Simulation summary

We ran DFT (r2SCAN) on Ti3B2S2 [P-6m2] and found that its magnetic moment is 0.00 μB per atom. When Sn3P4 [P-43m] is calculated with DFT (r2SCAN), the magnetic moment is 0.00 μB per atom. We ran r2SCAN+rVV10 on BiLaTe [P4/nmm, tetragonal] and found that its magnetic moment is 0.00 μB per atom. When Ca3N [R-3c] is calculated with DFT (r2SCAN) (remark: the magnetic order is undecided), the magnetic moment is 0.19 μB per atom. When AlGaZnGeAs4 [I-4, tetragonal] is calculated with DFT (r2SCAN), the magnetic moment is 0.00 μB per atom. When BiNd2O2 [I4/mmm, tetragonal] is calculated with r2SCAN+rVV10 (remark: 4f moments left out), the magnetic moment is 0.00 μB per atom. We ran r2SCAN+rVV10 on MnSnN2 [Pna21] and found that its magnetic moment is 0.00 μB per atom. When Zn4Nd [Cmcm, orthorhombic] is calculated with DFT (r2SCAN) (remark: 4f moments left out), the magnetic moment is 0.00 μB per atom. We ran DFT (r2SCAN) on Fe3ScO6 [Ia-3] and found that its magnetic moment is 0.00 μB per atom. We ran r2SCAN+rVV10 on KTe2 [Pmma, orthorhombic] and found that its magnetic moment is 0.00 μB per atom. When Cu2ZrSc [Fm-3m, cubic] is calculated with DFT (r2SCAN), the magnetic moment is 0.00 μB per atom. When ZrYBaK3Sb4 [P1, triclinic] is calculated with DFT (r2SCAN), the magnetic moment is 0.00 μB per atom. When V2O5 [Cmm2, orthorhombic] is calculated with r2SCAN+U+rVV10, the magnetic moment is 0.00 μB per atom. We ran DFT (r2SCAN) on V6IrSi [P-4m2] and found that its magnetic moment is 0.00 μB per atom. When Sb7Te13 [P-3m1, trigonal] is calculated with rev-vdW-DF2, the magnetic moment is 0.00 μB per atom. When Bi2SnPbRbCs [P212121, orthorhombic] is calculated with DFT (r2SCAN), the magnetic moment is 0.00 μB per atom. When LiZnGe [F-43m] is calculated with DFT (PBEsol), the magnetic moment is 0.00 μB per atom. We ran r2SCANh on TiZnLi2O4 [Pmn21, orthorhombic] and found that its magnetic moment is 0.00 μB per atom. We ran r2SCAN+rVV10 on W11Ga6Te5Se6S17 [P3, trigonal] and found that its magnetic moment is 0.00 μB per atom. When ZnSi3ON4 [Cc] is calculated with DFT (r2SCAN), the magnetic moment is 0.00 μB per atom. We ran DFT (r2SCAN) on Fe3Mn5Si16 [Cm, monoclinic] and found that its magnetic moment is 0.00 μB per atom. We ran HSEsol on LaCa3Sb3 [P213, cubic] and found that its magnetic moment is 0.00 μB per atom. When Sn4O3F2 [R3, rhombohedral] is calculated with r2SCAN+rVV10, the magnetic moment is 0.00 μB per atom. We ran DFT (r2SCAN) on NaAlSi6OC4N14 [P21, monoclinic] and found that its magnetic moment is 0.00 μB per atom. We ran r2SCAN+U on V2TiCrRbO8 [Cm, monoclinic] and found that its magnetic moment is 0.00 μB per atom. When Sb4O5F2 [P21/c] is calculated with r2SCAN+D4, the magnetic moment is 0.00 μB per atom. When BaSn2Bi2 [R-3m] is calculated with DFT (r2SCAN), the magnetic moment is 0.00 μB per atom. We ran DFT (r2SCAN) on GaZnPS [R3m, rhombohedral] and found that its magnetic moment is 0.00 μB per atom. We ran DFT (r2SCAN) on AlGaBe6Ag2O10 [P-3m1, trigonal] and found that its magnetic moment is 0.00 μB per atom. We ran DFT (r2SCAN) on Al2Ta3 [Cmmm, orthorhombic] and found that its magnetic moment is 0.00 μB per atom. When PtBe4Al [F-43m] is calculated with DFT (r2SCAN), the magnetic moment is 0.00 μB per atom. When MgGeN2 [P41212, tetragonal] is calculated with DFT (r2SCAN), the magnetic moment is 0.00 μB per atom.